DFT results

HF-induced Si–Si bond scission in the silicon model cluster SiH₂(OH)–SiH(SiH₃)₂ in the aqueous phase, 3 extra explicit H2O, [etchant] = 1 M, associative pathway
functional: ωB97M-V/SMD//B3LYP-D4
remark: this method missed its lab check
relative electronic energy of the pre-reactive complex (separated reactants set to zero): -34.2 kJ mol⁻¹
ΔE_elec of TS1 (Si–F formation, H transfer) vs. separated reactants: -8.1 kJ mol⁻¹
electronic energy of INT1 (adduct) relative to the isolated reactants: -16.7 kJ mol⁻¹
electronic energy of the second transition state (Si–Si bond breaking) with respect to the isolated reactants: 6.5 kJ mol⁻¹
electronic energy change from the isolated reactants to the second intermediate (bond cleaved, center bearing a new group): -3.4 kJ mol⁻¹
relative electronic energy of TS3 (transfer of 3 H, separated reactants = 0): 9.7 kJ mol⁻¹

bulk ZnO (P63mc) in which zirconium occupies 2.78% of the zinc positions (impurity density 1.2×10²¹ cm⁻³), periodic dopants in the neutral charge state, lattice vectors of the r2SCAN-relaxed undoped host, spin-orbit effects omitted
functional: TASK on r²SCAN geometries
remark: the same calculation in HSE06 missed its lab check
Fermi energy measured from the top of the valence band: 3.537 eV
absorption-edge blueshift: 1.689 eV
electron effective mass from the plasma frequency: 0.551 m_e
ħω_p: 2.42 eV

t-phase Hf₀.₅Zr₀.₅O₂ (P42/nmc) with 6.25% Gd (cation-site basis) and 1.56% compensating O vacancies (O-site basis), ε_xx = ε_yy = +2% referred to the polar phase's (001) plane, this phase's own lowest-energy orientation, one SQS realization, Hf₁₅Zr₁₅Gd₂O₆₃
functional: r²SCAN+rVV10
remark: not checked against measurements; the tetragonal cell is distorted, and is tetragonal only on average
average high-frequency dielectric constant ε_∞: 4.61

gaseous Ni(allyl)⁺, singlet, cation of: (allyl)nickel
functional: ωB97X-D3(BJ)
vibrational zero-point energy: 1.937 eV

12-formula-unit anatase TiO₂ cell containing 2 Er_Ti and 1 oxygen vacancy (V_O), most favorable arrangement found, P1 symmetry, no external stress, a ≤ b in the ideal anatase frame
functional: DFT-LDA
remark: not checked against measurements
cell parameter a: 3.757 Å
length of lattice vector b: 3.811 Å
lattice parameter c: 9.911 Å
formula unit volume V_fu: 35.47 Å^3
maximum deviation of the cell angles from 90°: 0.4 °

Et2S adsorbed on bare Cu(111), 1.14 intact molecules per nm²
functional: rev-vdW-DF2
shortest bond from adsorbate S to surface Cu: 2.33 Å

SiOC(CH₃)(CHC(CH₃)(O))* on mixed Co/Si-terminated CoSi(100)
functional: rev-vdW-DF2
remark: some starts fell apart, so it may be short-lived
shortest C–Co bond length between adsorbate and surface: 2.10 Å
shortest O–Si bond length between adsorbate and surface: 1.72 Å
shortest Si–Co bond length between adsorbate and surface: 2.30 Å
shortest silicon-silicon bond from adsorbate to surface: 2.52 Å
maximum C-C bond length within the adsorbate: 1.51 Å
longest C–O bond in the adsorbed species: 1.40 Å

dissociation of an isolated HfOBr molecule into HfBr and O⁻ upon capture of a free electron
functional: B2GP-PLYP-D3(BJ)//ωB97X-D3(BJ)
remark: not checked against measurements; spin-contaminated
thermodynamic threshold (T = 0 K): 6.35 eV

gaseous MnBr(CO)2⁻, anion of: bromodicarbonylmanganese
functional: ωB97M-V//ωB97X-D3(BJ)
remark: a ground state's spin is unsure; spin-contaminated
spin degeneracy of the electronic ground state: 4

isolated H atom on unsupported monolayer WS₂ (1H phase) with one upper-surface S vacancy
functional: HSE06-D3(BJ) on r²SCAN+rVV10 geometries
remark: r2SCAN+rVV10 missed the one such barrier measured; partly strain, at r2SCAN+rVV10's lattice constant
barrier to pass through the sheet from where it lands (from above): 2.38 eV
barrier to pass through the sheet from where it lands (from below): 0.83 eV
energy of the membrane-crossing transition state relative to the separated atom and sheet: -0.19 eV
energy relative to ½ H2 (at the transition state for passing through): 2.07 eV

an isolated pair of neutral Br and Hf atoms, lowest electronic state found, head-on collision, by centre-of-mass energy
functional: scalar-relativistic MP2
remark: not checked against measurements
distance of closest approach r_0 at E = 300 eV: 0.913 Å
distance of closest approach r_0 at E = 1000 eV: 0.675 Å

TiSi₂ (titanium disilicide) (#70), B bound to the Ti vacancy, B coordination: 4 Si + 2 Ti, vacancy E_f included, B ref.: B₂H₆ with H₂ evolved, Ti ref.: pure element
functional: PBEsol on rescaled r²SCAN geometries
remark: not checked against measurements
heat of solution without zero-point correction: 4.61 eV
solution energy E_sol with r²SCAN ZPE: 4.28 eV